Calculated properties

At the HSE06 level, a Ga_Zr center in m-zirconia (charge 0, spin 1/2, about C1 symmetry, nucleus: O with 1 Ga at 1.91 Å and 2 Zr at 2.03 to 2.15 Å, 2.74 Å from the atom with the most spin) (remark: a lower, rearranged state exists) shows an oxygen-17 hyperfine interaction tensor eigenvalue closest to zero of -0.04 MHz, an intermediate-magnitude principal value of the ¹⁷O hyperfine tensor of 0.16 MHz, a largest-magnitude principal value of the ¹⁷O hyperfine tensor of -10.6 MHz and a core spin-polarisation contribution to A_iso(¹⁷O) of 2.65 MHz. At the HSE06 level, F_O-Ga_Al in theta-alumina (charge 0, spin 1/2, on the Al site with 4 O at a mean 1.77 Å and the O site with 3 Al at a mean 1.83 Å, about Cs symmetry, nucleus: O with 2 Al at 1.74 to 1.82 Å and 1 Ga at 1.87 Å, 1.87 Å from the atom with the most spin, mean of 2 alike) (remark: this charge is never the stable one) shows an oxygen-17 hyperfine interaction tensor eigenvalue closest to zero of -93.9 MHz, an intermediate-magnitude principal value of the ¹⁷O hyperfine tensor of -94.4 MHz, a largest-magnitude principal value of the ¹⁷O hyperfine tensor of -128 MHz and a core spin-polarisation contribution to A_iso(¹⁷O) of 7.19 MHz. According to HSE06, La on Hf's site next to Nb on Hf's site in monoclinic HfO2 (space group P21/c) (charge +1, spin 1/2, about C1 symmetry, nucleus: O with 2 Hf at 2.04 to 2.09 Å, 1 O at 2.09 Å and 1 La at 2.35 Å, 2.09 Å from the atom with the most spin) has an oxygen-17 hyperfine interaction tensor eigenvalue closest to zero of 19.3 MHz, an intermediate-magnitude principal value of the ¹⁷O hyperfine tensor of 20.7 MHz, a largest-magnitude principal value of the ¹⁷O hyperfine tensor of -214 MHz and a core spin-polarisation contribution to A_iso(¹⁷O) of 66.9 MHz. According to HSE06, a Zn_Hf center in HZO (space group Pc, no. 7) (polar orthorhombic phase, Hf and Zr in alternate (001) planes, charge -1, spin 1/2, about C1 symmetry, nucleus: O with 2 Zr at 2.05 to 2.14 Å and 1 Hf at 2.15 Å, 2.77 Å from the atom with the most spin) (remark: this charge is never the stable one) has an oxygen-17 hyperfine interaction tensor eigenvalue closest to zero of -1.07 MHz, an intermediate-magnitude principal value of the ¹⁷O hyperfine tensor of -1.17 MHz, a largest-magnitude principal value of the ¹⁷O hyperfine tensor of -14.2 MHz and a core spin-polarisation contribution to A_iso(¹⁷O) of 3.42 MHz.